1. GaBP2 (#156), +1.6% biaxial strain in the (11-20) plane, other dimensions held: GW (G0W0 from r²SCAN) calculated smallest valence-to-conduction band gap at the same k-point 1.317 eV
2. CH3N3O2Se (#2), on the lattice of CH3N3O2S: DSH calculated smallest valence-to-conduction band gap at the same k-point 7.158 eV
3. TiSnPt2S8 (C2/m): HSEsol calculated smallest valence-to-conduction band gap at the same k-point 1.411 eV
4. GeSiO4 (P-421m), -0.8% biaxial strain in the (001) plane: HSE06@PBE calculated smallest valence-to-conduction band gap at the same k-point 5.207 eV
5. H8NC3Cl (P21/c), +2.4% uniaxial strain along [010]: HSE06 calculated smallest valence-to-conduction band gap at the same k-point 7.101 eV, m_h* (harmonic average over directions) 3.183 m₀
6. Cu2InGaS4 (#121), at 4.5 GPa: HSEsol calculated smallest valence-to-conduction band gap at the same k-point 1.595 eV
7. CsLiZrF6 (#149), +1.5% biaxial strain in the (0001) plane: DSH calculated smallest valence-to-conduction band gap at the same k-point 13.10 eV
8. Zn3SnHg2S6 (P1): optB86b-vdW calculated smallest valence-to-conduction band gap at the same k-point 1.215 eV
9. SnSi3O6 (R3), on the lattice of SnGe3O6: r²SCAN+rVV10 calculated smallest valence-to-conduction band gap at the same k-point 2.102 eV
10. Zr4Se2TeS5 (Cm): rVV10 calculated smallest valence-to-conduction band gap at the same k-point 0.361 eV
11. AgBC4N4 (#215), at 6 GPa: vdW-DF-cx calculated smallest valence-to-conduction band gap at the same k-point 4.159 eV
12. cristobalite-type GeO2 (#92): r2SCAN calculated smallest valence-to-conduction band gap at the same k-point 4.073 eV; vs measured: GeO2 (rutile, P42/mnm): band gap 4.6 eV
13. Sc2Si4O11 (P-1), -1.6% uniaxial strain along [100]: evGW@r²SCAN calculated smallest valence-to-conduction band gap at the same k-point 8.292 eV
14. Ca3MgS4 (#65): GW (G0W0 from r²SCAN) calculated smallest valence-to-conduction band gap at the same k-point 4.547 eV, median optical excitation energy 8.666 eV
15. HfTiMo2O10 (#2), +1.6% uniaxial strain along [001]: HSE06 calculated smallest valence-to-conduction band gap at the same k-point 3.815 eV, E_strained − E_unstrained 2.844 meV atom⁻¹, longitudinal stress in uniaxial tension (+) or compression (−) 3.599 GPa
16. Ge4SeTe3 (#8), -2.4% biaxial strain in the (001) plane: SG4 calculated smallest valence-to-conduction band gap at the same k-point 0.391 eV
17. C4H5N3O5 (#2), -3.6% biaxial strain in the (001) plane: r²SCAN+D3(BJ) calculated smallest valence-to-conduction band gap at the same k-point 2.869 eV
18. GeSe2 (I-42d), -0.5% biaxial strain in the (110) plane: HISS calculated smallest valence-to-conduction band gap at the same k-point 3.212 eV; vs measured: unstrained GeSe2 (P21/c): band gap 2.5 eV (crystalline)
19. InGa2AlP4 (#82): r2SCAN calculated smallest valence-to-conduction band gap at the same k-point 2.005 eV
20. PbGe7SeTe7 (#8), -4.5% uniaxial strain along [100]: PBE0 calculated smallest valence-to-conduction band gap at the same k-point 1.580 eV
21. La6AgAuO12 (#12), -4.5% biaxial strain in the (001) plane, other dimensions held: HSE06 calculated smallest valence-to-conduction band gap at the same k-point 2.941 eV, E_strained − E_unstrained 76.81 meV atom⁻¹, mean in-plane normal stress in the tension-positive convention -19.41 GPa
22. KGaBr6 (#1): HSEsol calculated smallest valence-to-conduction band gap at the same k-point 3.401 eV
23. MgCdSeTe (R3m), -1% biaxial strain in the (10-10) plane: PBEsol calculated smallest valence-to-conduction band gap at the same k-point 0.940 eV
24. NaLiPb2S3 (#8): HSE06 calculated smallest valence-to-conduction band gap at the same k-point 2.008 eV
25. Ca2HfTiO6 (#87), at 3 GPa: GW (G0W0 from r²SCAN) calculated smallest valence-to-conduction band gap at the same k-point 4.958 eV
26. ZrClI3 (#186): r²SCANh calculated smallest valence-to-conduction band gap at the same k-point 3.723 eV
27. Bi2CN2O2 (P-3m1): LDA calculated smallest valence-to-conduction band gap at the same k-point 2.325 eV
28. Li4H16Sb3PC4O12 (#1), on the lattice of Li4H16As3PC4O12: rVV10 (remark: doubtful: the cell isn't fully relaxed) calculated smallest valence-to-conduction band gap at the same k-point 3.093 eV
29. Ag5Se2Cl (#12): mTASK calculated smallest valence-to-conduction band gap at the same k-point 2.460 eV
30. Cs2SiF6 (#225), +2% biaxial strain in the (111) plane: HSE06 calculated smallest valence-to-conduction band gap at the same k-point 8.968 eV, E_strained − E_unstrained 1.193 meV atom⁻¹, mean in-plane normal stress in the tension-positive convention 0.452 GPa
31. LaTaO4 (#61), -2.4% biaxial strain in the (001) plane: DD-r²SCANH calculated smallest valence-to-conduction band gap at the same k-point 5.002 eV
32. Cu2HgZrS2Te2 (#5), -2.25% uniaxial strain along [001]: r2SCAN calculated smallest valence-to-conduction band gap at the same k-point 0.512 eV